Calculated properties

PBEsol gives intermetallic YScCu₂ [P4/mmm, no. 123] (remark: without LO-TO splitting) a highest optical phonon frequency at Γ of 217 cm-1.
SCAN gives a neutral missing Na atom in a sheet of NaTaOCl₄ (28-atom cell, from the pure elements) (remark: doubtful: it includes the strain energy of another functional's geometry) a defect formation energy of 5.05 eV.